Computed values

crystal & space group & case & theory & remark & result \\
\hline
Cu$_{2}$FeWSb$_{2}$ & P4mm, No. 99 & +1.5% [110] uniaxial strain & PET-OMat-S (machine-learned potential) & - & energy relative to the unstrained cell 1.719 meV/atom; uniaxial stress, positive in tension 2.238 GPa \\
Ga2PSb & P-4m2 & +3% biaxial strain in the (001) plane, other dimensions held & PET-OMAD-S (machine-learned potential) & - & energy relative to the unstrained cell 17.86 meV/atom; mean in-plane stress, positive in tension 3.651 GPa \\
Zn$_{4}$CdO$_{5}$ & Cm, No. 8 & (001) biaxial strain, ε$_{∥}$ = +1.6%, ε$_{⊥}$ = 0 & MACE-MPA-0 (machine-learned potential) & - & energy relative to the unstrained cell 5.255 meV/atom; mean in-plane stress, positive in tension 3.862 GPa \\
Sc$_{2}$GeHfO$_{7}$ & Cm, No. 8 & +2% biaxial strain parallel to (001) & PET-MAD-S 1.6 (machine-learned potential) & - & energy relative to the unstrained cell 7.710 meV/atom; mean in-plane stress, positive in tension 4.454 GPa \\
Zn$_{4}$MgO$_{5}$ & I$\bar{4}$m2, No. 119 & -0.75% [001] uniaxial strain & SevenNet-0 (machine-learned potential) & - & energy relative to the unstrained cell 0.105 meV/atom; uniaxial stress, positive in tension -0.357 GPa \\
cubic perovskite HgCsF$_{3}$ & Pm$\bar{3}$m, No. 221 & -1.2% biaxial strain parallel to (001) & GGA-PBEsol & - & energy relative to the unstrained cell 2.338 meV/atom; mean in-plane stress, positive in tension -1.359 GPa \\
Cd5Se3Te2 & Imm2 & +3.38% shear strain between [100] and [001] & PET-OMat-S+D3(BJ) (machine-learned potential) & - & energy relative to the unstrained cell 2.248 meV/atom; shear stress 0.682 GPa \\
Sn$_{5}$SiGe$_{6}$ & P31m, No. 157 & shear strain of +4.5% between the [1$\bar{1}$00] and [11$\bar{2}$0] directions & r²SCAN & - & energy relative to the unstrained cell 6.743 meV/atom; shear stress 1.812 GPa \\
galena (PbS) & Fm-3m & +2.4% uniaxial strain along [111] & PET-MAD-S 1.6 (machine-learned potential) & - & energy relative to the unstrained cell 2.146 meV/atom; uniaxial stress, positive in tension 1.102 GPa \\
hcp silver & P6$_{3}$/mmc, No. 194 & -1% biaxial strain parallel to (0001) & revPBE+D3(BJ) & doubtful & energy relative to the unstrained cell 2.531 meV/atom \\
NbZrCN & P4mm, No. 99 & uniaxial [001] strain of +3%, laterally clamped & r²SCAN & doubtful & energy relative to the unstrained cell 16.76 meV/atom \\
Zn$_{5}$MgO$_{6}$ & P3m1, No. 156 & -2% [1$\bar{1}$00] uniaxial strain & PET-MAD-S 1.6 (machine-learned potential) & - & energy relative to the unstrained cell 1.851 meV/atom; uniaxial stress, positive in tension -2.396 GPa \\
Sn$_{2}$SeTe & R$\bar{3}$m, No. 166 & shear strain of +6.75% between the [1$\bar{1}$00] and [0001] directions & GGA-PBE & - & energy relative to the unstrained cell 19.51 meV/atom; shear stress 3.119 GPa \\
β-silicon nitride & P6$_{3}$/m, No. 176 & -1.6% biaxial strain parallel to (0001) & GFN1-xTB (tight binding) & - & energy relative to the unstrained cell 7.516 meV/atom; mean in-plane stress, positive in tension -6.731 GPa \\
B$_{4}$As$_{3}$Sb & Cm, No. 8 & (001) biaxial strain, ε$_{∥}$ = -3%, ε$_{⊥}$ = 0 & PET-MAD-S 1.6 (machine-learned potential) & - & energy relative to the unstrained cell 28.14 meV/atom; mean in-plane stress, positive in tension -10.96 GPa \\
gamma-indium sulfide & P$\bar{3}$m1, No. 164 & +1% biaxial strain parallel to (0001) & PET-OMat-S+D3(BJ) (machine-learned potential) & - & energy relative to the unstrained cell 1.899 meV/atom; mean in-plane stress, positive in tension 1.353 GPa \\